Crystal	Symmetry	System	Functional	Remark	Result	experiment
C-type La2O3	-	-	HSE06	-	calculated E_g 4.92 eV	La2O3 (C-form, Ia-3): optical gap = 5.6 eV (film, onset of strong absorption, UV absorption edge)
rhombohedral LaAlO3	-	-	r²SCAN	-	m_e* in the ab plane 0.78 m0; electron effective mass along c 0.76 m0	-
monazite-type LaCrO4	-	-	r2SCAN+U	-	N_V (300 K) 8.4e+20 per cm³; spacing between the uppermost valence band and the next one of like spin 0.00 eV; energy offset to the valence-band maximum of the other spin channel 2.10 eV	-
RbCeCuSe3	Cmcm	-	r2SCAN+rVV10	-	effective hole mass parallel to a 0.85 m0; effective mass of holes in the c direction 3.3 m0; effective hole mass parallel to b 6.8 m0	-
La2RuN3	Immm	-	r²SCAN	-	partial DOS of La 5d states at E_F per eV and La atom 0.009; partial DOS of La 4f states at E_F per eV and La atom 0.005; partial DOS of Ru 4d states at E_F per eV and Ru atom 0.067; partial DOS of N 2p states at E_F per eV and N atom 0.025	-
Ag2ScSn3Se6	C2/m	-	r²SCAN	-	ε_2 at 0.5 eV excluding the intraband (Drude) term 22; ε_2 at 0.75 eV excluding the intraband (Drude) term 7.4; ε_2 at 1 eV excluding the intraband (Drude) term 3.7; ε_2 at 1.25 eV excluding the intraband (Drude) term 2.7; ε_2 at 1.5 eV excluding the intraband (Drude) term 4.0; ε_2 at 2 eV excluding the intraband (Drude) term 10	-
Tl3In3GeBr8	R-3m	-	r2SCAN+rVV10	-	number of electrons in occupied 6s states per Tl atom 2.0; band center ε_6s − E_VBM of occupied Tl states -4.36 eV; number of electrons in occupied 6p states per Tl atom 0.8; number of electrons in occupied 5s states per In atom 1.9; band center ε_5s − E_VBM of occupied In states -2.59 eV; number of electrons in occupied 5p states per In atom 0.8	-
ZnGa2SeS3	P1	-	r²SCAN	-	⟨q_Bader⟩(Zn) 0.93 e; ⟨q_Bader⟩(Ga) 1.26 e; ⟨q_Bader⟩(Se) -0.73 e; ⟨q_Bader⟩(S) -0.91 e	-
C5H4O3	P21/c	-	r2SCAN+rVV10	-	number of electrons in occupied 2p states per C atom 2.6; band center ε_2p − E_VBM of occupied C states -5.02 eV; number of electrons in occupied 1s states per H atom 0.6; band center ε_1s − E_VBM of occupied H states -6.81 eV; number of electrons in occupied 2p states per O atom 4.5; band center ε_2p − E_VBM of occupied O states -4.51 eV	-
Sr2Rh4Sn3Sb	P-4m2	-	r²SCAN	metallic, and in good metals electrons carry most of the heat	K/G 3.22; longitudinal wave speed c_L 4.22 km/s; transverse elastic wave velocity v_t 1.97 km/s; average sound velocity 2.22 km/s; θ_D 236 K; minimum lattice contribution to the thermal conductivity 0.58 W/(m K)	-
Br3Cl	P-1	-	r2SCAN+rVV10	-	E_hull 20 meV per atom; E_coh 1.49 eV per atom; mass density 3.58 g cm⁻³	-
CaRhGe2	Cmcm	-	r²SCAN	-	Ca-site V_zz 1.44 ×10²¹ V/m²; EFG asymmetry (Ca) 0.16; magnitude of C_Q(Ca) 1.42 MHz; highest NQR transition frequency for Ca 0.304 MHz; Rh-site V_zz 3.66 ×10²¹ V/m²; EFG asymmetry (Rh) 0.68	-
Ag5CuF8	R3m	-	r²SCAN	-	mass density 5.89 g cm⁻³	-
Cs4CdSb2	R-3m	-	r2SCAN+rVV10 shifted to the HSE06 gap	-	refractive index extrapolated to infinite wavelength 2.36; ion-clamped dielectric constant 5.59; index of refraction at 589 nm 3.13; Δn(λ → ∞) 0.490; optical birefringence at 589 nm 1.171; energy at which direct absorption first reaches 1 per micrometre 1.98 eV	-
Mn3Ir	P4/mmm	-	r²SCAN	-	J_s 0.78 T; P(E_F) -37 %	-
K2CaThF8	I-4m2	-	r2SCAN shifted to the HSE06 gap	-	energy at which direct absorption first reaches 1 per micrometre 9.34 eV; calculated blueshift of the absorption onset from the bandgap 0.25 eV; energy at which direct absorption first reaches 10 per micrometre 9.45 eV; α_direct at λ = 589 nm 0.00 per μm; maximum theoretical PV efficiency for a 0.5-micrometer-thick absorber (direct absorption only) 0.0 %	-
LaPS4	P21/m	-	r2SCAN+rVV10	-	CB effective mass m_n* within the layers 0.83 m0; electron DOS mass m_de 1.9 m0; effective DOS N_c (T = 300 K) 6.8e+19 per cm³; energy distance from the lowest conduction band to the next 0.36 eV; m_h 2.8 m0; in-plane effective mass of holes 3.0 m0	-
CuMgMn3O8	C2/m	-	r2SCAN+U	-	m(Cu) -0.95 Bohr magnetons	-
La3SiN	Pnma	-	r2SCAN+rVV10	-	ε_2 at 0.5 eV excluding the intraband (Drude) term 48; ε_2 at 0.75 eV excluding the intraband (Drude) term 24; ε_2 at 1 eV excluding the intraband (Drude) term 17; ε_2 at 1.25 eV excluding the intraband (Drude) term 16; ε_2 at 1.5 eV excluding the intraband (Drude) term 16; ε_2 at 2 eV excluding the intraband (Drude) term 15	-
face-centered cubic Nd	-	-	r²SCAN	-	DOS(E_F) 1.30 per eV per atom	-
Ba2ScGaO5	Imma	-	r²SCAN	-	average volume of barium atoms by Bader partitioning 23.1 Å³; average volume of scandium atoms by Bader partitioning 8.5 Å³; average volume of gallium atoms by Bader partitioning 9.3 Å³; average volume of oxygen atoms by Bader partitioning 14.7 Å³	-
Sr(OH)I·4H2O	P-1	-	r2SCAN+rVV10	-	E_f -1.34 eV per atom	-
C15H19ClN2Pd	P-1	-	r2SCAN+rVV10	-	E_f -0.09 eV per atom	-
TlGaF4	C2/c	-	r²SCAN	-	E_f -2.64 eV per atom	-
Pd2Cu5Al	Pbam	-	r²SCAN	-	unscreened plasma energy of the conduction electrons 5.35 eV; minimum unscreened plasma energy over polarizations 5.00 eV; plasmonic figure of merit −ε′/ε″ at 633 nm 0.93; total solar absorptance of an opaque surface 28 %; visible transmittance T_vis at a film thickness of 10 nm 33 %; hyperbolic spectral bandwidth Δ(ħω) 0.00 eV	-
MgTa6C3S6	C2/m	-	r²SCAN	-	Drude plasma frequency 4.14 eV; root-mean-square Fermi velocity 6.76 ×10⁵ m/s; product of resistivity and mean free path 20.2 ×10⁻¹⁶ Ω m²; minimum plasma energy ħω_p 1.05 eV; plasma frequency along the direction where it is highest 5.01 eV; product of resistivity and electron mean free path along the most favourable axis 13.8 ×10⁻¹⁶ Ω m²	-
Sc3RuRh2Ga3	P-62m	-	r²SCAN	-	ε_2 at 0.5 eV excluding the intraband (Drude) term 67; ε_2 at 0.75 eV excluding the intraband (Drude) term 41; ε_2 at 1 eV excluding the intraband (Drude) term 31; ε_2 at 1.25 eV excluding the intraband (Drude) term 24; ε_2 at 1.5 eV excluding the intraband (Drude) term 18; ε_2 at 2 eV excluding the intraband (Drude) term 14	-
Mg2Ir3Sn	Cmmm	-	r²SCAN	-	⟨q_Bader⟩(Mg) 1.63 e; ⟨q_Bader⟩(Ir) -1.41 e; ⟨q_Bader⟩(Sn) 0.97 e	-
Rb4LaNp3Se8	R-3m	-	r2SCAN+rVV10	-	E_hull 0.0 meV per atom; E_coh 4.61 eV per atom; mass density 5.83 g cm⁻³; E_form (SOC) -1.828 eV per atom	-
NaLi2AgS2	Ibam	-	r²SCAN	-	m_e* 0.60 m0	-
CaCoGa5	P4/mmm	-	r²SCAN	-	E_f -0.30 eV per atom	-
PbCo2SbO6	R3	recoil-free γ-ray resonance absorption by antimony-121	r²SCAN	-	isomer shift at Sb nuclei (InSb standard) 6.45 mm/s; signed quadrupole coupling constant (QCC) of Sb -3.36 mm/s; Sb-site V_zz 7.66 ×10²¹ V/m²; EFG asymmetry (Sb) 0.00	-